Computed values

triclinic In1 O2 P1 S2 (P1)
functional: DFT (PBEsol)
electron effective mass: 0.52 m_0

Al3PAs2 (P3m1), at 1.5 GPa
functional: DFT (PBEsol)
remark: without LO-TO splitting
highest-frequency Γ mode without LO–TO splitting: 435 cm^-1

hexagonal Ni3In
functional: AM05+SOC
net magnetic moment μ: 0.13 μB per atom

tetragonal SrLaCo2N2 (strontium lanthanum cobalt nitride) (P-4m2)
functional: TPSS
density of states N(E) averaged over approximately EF ± 0.2 eV: 0.514 states/eV per atom

CeHI2 (P63/mmc)
functional: rVV10
E_f: -1.46 eV/atom

trigonal Br1 Cl3 Sb4 Se4 (P3m1)
functional: r2SCAN+D3(BJ)
cell length a: 7.982 Å
unit-cell edge length c: 6.228 Å
ρ: 4.780 g/cc
average nearest-neighbor distance: 2.797 Å
shortest Sb–neighbor distance in the first coordination shell: 2.735 Å
longest Sb bond length in the first coordination shell: 3.018 Å

tetragonal intermetallic Ti2RuZn (P4/mmm), under uniaxial strain of +1% in the [001] direction
functional: PET-OMAD-S (machine-learned potential)
volume per atom: 14.6 Å^3/atom

Hf2AlN MAX phase (P63/mmc)
functional: MACE-MPA-0 (machine-learned potential)
isotropic shear modulus μ (Hill approximation): 85.99 GPa
isotropic Young's modulus in the Voigt–Reuss–Hill (VRH) scheme: 216.0 GPa
elastic stiffness constant C11: 255.0 GPa
elastic stiffness constant C12: 78.81 GPa
elastic stiffness constant C13: 106.2 GPa
elastic stiffness constant C33: 237.3 GPa